Calculated properties

At the strained cells' stresses (r2SCAN+rVV10) level, pyrite-type MgSe2 shows an AMSET input longitudinal modulus of 104 GPa.
At the strained cells' stresses (r2SCAN+rVV10) level, Hg2CdZnS4 (I-42m) shows an AMSET input longitudinal modulus of 90 GPa.
According to strained cells' stresses (r2SCAN+rVV10), Na4ZnP2 (R-3m) has an AMSET input longitudinal modulus of 46 GPa.
According to strained cells' stresses (r2SCAN+rVV10), YBi3Te6 (R3m) has an AMSET input longitudinal modulus of 54 GPa.
At the strained cells' stresses (r2SCAN+rVV10) level, Zn4Se3S (I-42m) (temperature: 600, bands: hse06, carriers: holes, doping: 19) shows an AMSET input longitudinal modulus of 112 GPa.
According to strained cells' stresses (r2SCAN), Ba3W2O9 (R-3c) has an AMSET input longitudinal modulus of 111 GPa.
At the strained cells' stresses (r2SCAN) level, tetragonal BaO2 shows an AMSET input longitudinal modulus of 131 GPa.
At the strained cells' stresses (r2SCAN+rVV10) level, Ga2AlTe3 (C2/m) shows an AMSET input longitudinal modulus of 41 GPa.
According to strained cells' stresses (r2SCAN+rVV10), Ga4GeSb2Te (I-42m) has an AMSET input longitudinal modulus of 101 GPa.
At the strained cells' stresses (r2SCAN) level, wurtzite MgSe (P63mc) shows an AMSET input longitudinal modulus of 73 GPa.
At the strained cells' stresses (r2SCAN) level, Mg3SeS2 (P-3m1) (temperature: 900, bands: hse06, carriers: holes, doping: 19) shows an AMSET input longitudinal modulus of 147 GPa.
At the strained cells' stresses (r2SCAN) level, Y2CSe (P63/mmc) (temperature: 600, bands: hse06, carriers: electrons, doping: 19) shows an AMSET input longitudinal modulus of 200 GPa.
According to strained cells' stresses (r2SCAN+rVV10), Nb2Se9 (P-1) has an AMSET input longitudinal modulus of 37 GPa.
According to strained cells' stresses (r2SCAN), Hg2ZnS3 (Cmc21) has an AMSET input longitudinal modulus of 91 GPa.
At the strained cells' stresses (r2SCAN+rVV10) level, chalcopyrite AgGaS2 (I-42d) shows an AMSET input longitudinal modulus of 96 GPa.
At the strained cells' stresses (r2SCAN) level, defect chalcopyrite ZnIn2Te4 shows an AMSET input longitudinal modulus of 51 GPa.